| crystal | symmetry | case | theory | remark | specific surface energy [J/m²] |
|---|---|---|---|---|---|
| monoclinic calcium titanium tungsten oxide CaTi2WO8 | C2/m | (1 0 0) surface plane, d_slab = 7.0 Å | r²SCAN | - | 0.42 |
| tetragonal Sr-Mg-Zn-Ga compound SrMgZnGa2 | I-4m2 | (1 0 0) surface plane, d_slab = 8.7 Å | vdW-DF3-opt1 | doubtful: it includes the strain energy of another functional's geometry | 1.00 |
| hexagonal ytterbium copper antimonide YbCuSb | P63mc | (11-20) surface plane, d_slab = 8.9 Å | r²SCAN | doubtful: it includes the strain energy of another functional's geometry | 1.04 |
| tetragonal hafnium titanium nitride HfTi4N4 | I4/m | (0 0 1) surface plane, d_slab = 8.4 Å | GGA-PBEsol | - | 1.67 |
| Sc2In3GaN6 | C2/m | (100) surface, 9.6 Å film | WC | doubtful: it includes the strain energy of another functional's geometry | 1.93 |
| trigonal PtSbSe | P3m1 | (11-20) surface plane, d_slab = 11.7 Å | GGA-PBEsol | - | 0.90 |
| FeAl5 | Pmma | (001) surface, 6.9 Å film | r2SCAN+rVV10 | - | 1.48 |
| La8Al2Ge | C2/m | (010) surface, 7.8 Å film | LDA | doubtful: it includes the strain energy of another functional's geometry | 0.94 |
| tetragonal Zr-Mo compound Zr5Mo | P4/mmm | (1 1 0) surface plane, d_slab = 4.7 Å | GGA-PBEsol | - | 1.58 |
| rhombohedral Ta-Rh compound TaRh3 | R-3m | (0001) surface plane, d_slab = 4.4 Å | HSE | doubtful: it includes the strain energy of another functional's geometry | 2.46 |
| tetragonal barium palladium copper antimonide BaPdCuSb2 | P4/nmm | (1 0 0) surface plane, d_slab = 9.3 Å | LDA | doubtful: it includes the strain energy of another functional's geometry | 0.85 |
| rocksalt gallium(II) telluride | Fm-3m | (1 1 0) surface plane, d_slab = 4.1 Å | LDA | doubtful: it includes the strain energy of another functional's geometry | 0.43 |